Experimentally, Ni0.8Mn0.2 (alloy) has an ordered moment of 0.98 μB (for Mn, 96 K, in 20 kOe field, neutron diffuse scattering). When MnNi4 (space group I4/m) is calculated with PBEsol+SOC, the density of states within about 0.4 eV of the Fermi level is 1.381 states/eV per atom, the largest spin moment on one atom is 3.116 μB and the largest orbital moment on one atom, in size is 0.038 μB. We ran GGA-PBEsol on Cd4Te3S (space group P-43m, no. 215) and found that its volume is 31.6 Å³ per atom.